With DFT-HSE06, we obtain for triclinic KB$_3$S$_5$ (P1) a volume of 21 Å³/atom.